DFT results

Compound, Space group, Case, Method, Remark, Result
reaction Rh(EtCp)(cod)* → Rh(cod)* + (EtCp)* on Rh(211) precovered with 1.1 (EtCp) per nm², -, "1.78 nm² cell, cod: 1,5-cyclooctadiene", optB88-vdW//rev-vdW-DF2, the same calculation in rev-vdW-DF2 missed its lab check on clean surfaces' barriers, energy of the transition state relative to the gas-phase reactant -2.44 eV
"Ge(111), with one H on each top Ge atom", -, "etch step (*Ge)SiH2Cl + HF(g) + H2O(g) → *GeH + H2O(g) + SiH2ClF(g) (HF breaking the last Si-Ge back bond, with H2O as the proton's relay), 1.25 nm² cell", HSE06-D3(BJ)//r2SCAN+rVV10, not checked against measurements, "co-adsorption energy of both molecules before reaction (negative if bound) -0.76 eV; reaction energy (from the separated reactants to the separated products) -0.66 eV; reaction energy (from the separated reactants to the adsorbed products, before desorption) -1.19 eV; desorption energy of both gaseous products 0.53 eV"
V2N, P-31m, "Sb on N's site, the lowest of the inequivalent sites", PBEsol on r2SCAN geometries, not checked against measurements, solution energy (against bulk Sb and N2) 9.09 eV
"Si(100)-(2×1) with coadsorbed NH2 and H (one pair per dimer, all NH2 along one edge of the dimer row)", -, "band of the Hf-N stretch of NH bonded to Hf and Si (one mode per cell) at the reacting site after the step N-H* + HfCl4 → N-HfCl3* + HCl, 1.2 nm² cell", rev-vdW-DF2, not checked against measurements; the product may have lower forms, "infrared intensity (per cell, field normal to the surface) 0.2 km/mol"
fourth intermediate in the aqueous cleavage of the Si-O bond of SiF3-OSi(OH)3 (a cluster model of SiO2) by OH⁻, -, "6 further explicit waters, etchant at 1 mol/L, associative path; at this point: adduct", B3LYP-D4/C-PCM, -, Si-O distance (bond to the leaving group) 1.756 Å
the reactant complex of the gas-phase protolysis SiBr2(OH)2 + H2O → SiBr(OH)3 + HBr, -, singlet, PBE0-D3(BJ)//ωB97X-D3(BJ), not checked against measurements, enthalpy at 298 K relative to the separated reactants -31.6 kJ/mol
reaction H2* → 2 H* on Ru(0001) precovered with 0.6 cymene per nm², -, "1.59 nm² cell, cymene: p-cymene", harmonic transition-state theory on rev-vdW-DF2, this method missed its lab check on clean surfaces' barriers; any barrier to entering the layer is left out, "log10 of the reaction probability per collision from the gas (300 °C, if the layer doesn't block it) 0.0"
amorphous In-Zn mixed oxide with a molar In-to-Zn ratio of 1:5, -, "O atom (bonded to 1 In and 3 Zn at 1.97 to 2.11 Å), defect-free, quenched sample 4", HSE06 on r2SCAN geometries, such values missed their lab check; a learned potential made the glass, quadrupole coupling C_Q of ¹⁷O 3.31 MHz